Computed values

Within r2SCAN+U+rVV10, Tl5MnCl8 (Cmmm) is found to have a n(Tl 6s) per atom summed over filled states of 1.9, a normalized first moment of the occupied Tl 6s projected density of states about the VBM of -3.47 eV, a n(Tl 6p) per atom summed over filled states of 0.7, a n(Mn 3d) per atom summed over filled states of 5.0, a normalized first moment of the occupied Mn 3d projected density of states about the VBM of -4.40 eV and a n(Cl 3p) per atom summed over filled states of 5.5.
LaNiZn2Ga (Imm2) was studied in DFT (r2SCAN), where its calculated VBM–CBM gap equals 0.0 eV.